| compound | system | functional | result |
|---|---|---|---|
| first transition state in the aqueous cleavage of the Si-H bond of Si-H on the dimer of a nine-atom cage cut from Si(100) and capped with H (a cluster model of silicon) by F⁻ | 3 further explicit waters, etchant at 1 mol/L, associative path; at this point: Si-F forms | B3LYP-D4/C-PCM | Si–H_LG distance (LG: leaving group) 1.483 Å; imaginary frequency magnitude 114 cm⁻¹; internuclear distance of the nascent Si–F bond 2.249 Å; angle between the forming bond and the leaving-group bond 78 degrees |
| second intermediate in the aqueous cleavage of the Si-H bond of SiH2(NH2)-H (a cluster model of hydrogen-rich nitride or polysilazane) by F⁻ | 3 further explicit waters, etchant at 1 mol/L, associative path; at this point: adduct | B3LYP-D4/C-PCM | Si–H_LG distance (LG: leaving group) 1.486 Å; new-bond length d(Si–F) 1.739 Å; angle between the newly formed bond and the leaving-group bond 93 degrees |
| third transition state in the aqueous cleavage of the Si-H bond of Si(OH)3-H by NH2O⁻ | 3 further explicit waters, etchant at 1 mol/L, associative path; at this point: H transfer | B3LYP-D4/C-PCM | Si–H_LG distance (LG: leaving group) 3.516 Å; imaginary frequency magnitude 781 cm⁻¹ |
| the gas-phase ligand exchange SiH3N(CH3)2 + Si(CH3)3(N(CH3)2) → SiH2(N(CH3)2)2 + SiH(CH3)3 | - | ωB97X-D3(BJ) | Si–H interatomic distance for the bond that reacts in the first reactant 1.49 Å; Mayer bond index for the Si-H bond that reacts in the first reactant 0.95; Hirshfeld charge of Si in the first reactant 0.34 e; d(Si–N) of the reacting bond in the second reactant 1.74 Å; Mayer bond index for the Si-N bond that reacts in the second reactant 1.07; Hirshfeld charge on Si in the second reactant 0.41 e |
| transition state of the gas-phase ligand metathesis of SiH₂I₂ with Al(CH₃)₂Cl yielding SiHClI₂ and AlH(CH₃)₂ | singlet path | ωB97X-D3(BJ) | breaking Si–H bond length 1.60 Å; bond order (Mayer) of the Si–H bond undergoing cleavage 0.56; breaking Al–Cl bond length 2.27 Å; bond order (Mayer) of the Al–Cl bond undergoing cleavage 0.65; distance between the Si and Cl atoms of the bond being made 2.34 Å; Mayer bond order of the forming Si-Cl bond 0.64 |
| first transition state in the aqueous cleavage of the Si-H bond of SiH2(GeH3)-H (a cluster model of SiGe) by OH⁻ with N(CH3)4⁺ | 3 further explicit waters, etchant at 1 mol/L, its parts already together, associative path; at this point: Si-O forms | B3LYP-D4/C-PCM | Si–H_LG distance (LG: leaving group) 1.480 Å; imaginary frequency magnitude 102 cm⁻¹; internuclear distance of the nascent Si–O bond 2.426 Å; angle between the forming bond and the leaving-group bond 79 degrees |
| the first transition state in the aqueous cleavage of the Si-H bond of SiH2(OH)-H by OH⁻ | 3 further explicit waters, etchant at 1 mol/L, associative path; at this point: Si-O forms and H transfer | B3LYP-D4/C-PCM | Si–H_LG distance (LG: leaving group) 1.483 Å; imaginary frequency magnitude 120 cm⁻¹; internuclear distance of the nascent Si–O bond 2.503 Å; angle between the forming bond and the leaving-group bond 76 degrees |
| transition state in the aqueous cleavage of the Si-H bond of Si(SiH3)3-H (a cluster model of silicon) by HF | 1 further explicit water, etchant at 1 mol/L, direct path with no adduct; at this point: Si-F forms, Si-H breaks and 2 H transfers | B3LYP-D4/C-PCM | Si–H_LG distance (LG: leaving group) 1.602 Å; imaginary frequency magnitude 83 cm⁻¹; internuclear distance of the nascent Si–F bond 1.736 Å; angle between the forming bond and the leaving-group bond 83 degrees |
| second intermediate in the aqueous cleavage of the Si-H bond of SiH(GeH3)2-H (a cluster model of SiGe) by water (helped by NH3) | 3 further explicit waters, etchant at 1 mol/L, associative path; at this point: with the bond broken and a new group on the center | B3LYP-D4/C-PCM | Si–H_LG distance (LG: leaving group) 5.497 Å; new-bond length d(Si–O) 1.665 Å; angle between the newly formed bond and the leaving-group bond 37 degrees |
| third transition state in the aqueous cleavage of the Si-H bond of SiF3-H by OH⁻ with N(CH3)4⁺ | 3 further explicit waters, etchant at 1 mol/L, its parts already together, associative path; at this point: Si-H breaks and 3 H transfers | B3LYP-D4/C-PCM | Si–H_LG distance (LG: leaving group) 1.631 Å; imaginary frequency magnitude 566 cm⁻¹ |
| the gas-phase ligand exchange SiHF3 + SiH4 → SiH2F2 + SiH3F | - | ωB97X-D3(BJ) | Si-H distance (new bond, first product) 1.47 Å; Si-H Mayer BO (bond formed, product 1) 0.95; Si Hirshfeld charge (first product) 0.53 e; new Si–F bond length in the second product 1.61 Å; BO_Mayer(Si–F) of the new bond in product 2 1.06; Hirshfeld partial charge q(Si) in the second product 0.43 e |
| second transition state in the aqueous oxidation of the Si-H bond of Si(OSiH3)(SiH3)2-H (a cluster model of silicon's native oxide) by peracetic acid with HF | 3 further explicit waters, etchant at 1 mol/L, its parts already together, multistep oxidation; at this point: H-O forms, Si-H breaks, O-O breaks and 3 H transfers | B3LYP-D4/C-PCM | Si–H_LG distance (LG: leaving group) 1.588 Å; imaginary frequency magnitude 471 cm⁻¹ |